compound	symmetry	functional	result
cesium calcium tin iodide Cs2CaSnI6	P21/c	r2SCAN+rVV10	density 4.36 g/cm³; energy above competing phases 20 meV/atom; cohesive energy 3.04 eV/atom
strontium lanthanum tantalum nitride SrLaTa4N8	Amm2	r2SCAN	density 10.14 g/cm³; cohesive energy 6.79 eV/atom; states at Fermi level 0.072 per eV per atom